Simulation summary

At the SevenNet-0 (machine-learned potential) level, C1 Hf1 N2 Ta2 (P3m1, no. 156) shows a B_0 of 301 GPa. At the GGA-PBE level, tetragonal lead titanate (P4mm, no. 99) shows an a-axis lattice constant of 3.842 Å, a c-axis lattice parameter of 4.761 Å, a crystal density of 7.162 g/cm³ and an average nearest-neighbor distance ⟨d_NN⟩ of 1.993 Å. When it is measured, a = 3.896, c = 4.144 Å (tetragonal perovskite, 298 K) and the density is 7.9 g/cm³ (single crystal). According to DFT-LDA, As2 Bi2 Se3 Te3 (Cm, no. 8) (remark: doubtful: it includes the strain energy of another functional's geometry) has a ΔE_f of -0.10 eV atom⁻¹. According to MACE-MPA-0+D3(BJ) (machine-learned potential), As1 Ba6 Bi1 Na2 O12 (R-3, no. 148) has a ΔE_f of -2.36 eV atom⁻¹. At the r2SCAN meta-GGA level, Ni1 Sc1 (Pm-3m, no. 221) shows a N(E) within ~0.2 eV of E_F of 0.620 states/eV per atom and a mean Fermi velocity ⟨v_F⟩ of 6.514 10⁵ m/s. At the GGA-PBE level, Hf3 Sc1 (P6_3/mmc, no. 194) (+1.6% axial strain along [0001] at fixed cross-section) shows an average nearest-neighbor distance ⟨d_NN⟩ of 3.165 Å, a shortest center-to-vertex distance in the Sc coordination polyhedron of 3.169 Å and a d_max from Sc to its first coordination shell of 3.219 Å. At the GGA-PBEsol level, 4H-gold (+1.5% axial strain along [0001] at fixed cross-section) shows an average nearest-neighbor distance ⟨d_NN⟩ of 2.888 Å, a shortest center-to-vertex distance in the Au coordination polyhedron of 2.888 Å and a d_max from Au to its first coordination shell of 2.947 Å. At the GGA-PBE level, Cd1 O6 Sn2 Zn1 (R3, no. 146) shows an a-axis lattice constant of 5.478 Å, a c-axis lattice parameter of 14.70 Å, a crystal density of 6.665 g/cm³ and an average nearest-neighbor distance ⟨d_NN⟩ of 2.088 Å. According to PET-OMAD-S (machine-learned potential), N7 Ti6 Zr1 (R-3m, no. 166) (+0.75% axial strain in the [1-100] direction) has an average volume per atom of 9.7 Å^3/atom. At the PBE+U+D3(BJ) level, InAuO (Cmme) shows a N(E) within ~0.4 eV of E_F of 0.132 states/eV per atom. According to PET-OMat-S (machine-learned potential), Ge3 Si13 (Pm, no. 6) ((001) biaxial strain, ε = -1.5%) has an average volume per atom of 20.5 Å^3/atom. According to WC, Pb3 S2 Se1 (I4/mmm, no. 139) (under biaxial strain of +2.4% in the (001) plane, other dimensions fixed) has an electron effective mass m* of 0.15 m_e. According to GGA-PBEsol, Co1 Ge1 Ni3 Si3 (Pm, no. 6) has a N(E) within ~0.2 eV of E_F of 0.291 states/eV per atom. According to GGA-PBEsol, Mg2 O3 Zn1 (C2/m, no. 12) ((001) biaxial strain, ε = -1%) has a d_max from Zn to its first coordination shell of 2.152 Å and a lattice strain Δd/d_0 of the (001) planes of 0.745 %. At the r2SCAN meta-GGA level, Au1 Th1 (Cmcm, no. 63) shows a N(E) within ~0.2 eV of E_F of 1.038 states/eV per atom and a mean Fermi velocity ⟨v_F⟩ of 3.383 10⁵ m/s. At the MACE-MPA-0 (machine-learned potential) level, Al1 Ga1 O6 Sc2 (R3, no. 146) ((0001) biaxial strain, ε = +1.5%) shows an average volume per atom of 10.8 Å^3/atom.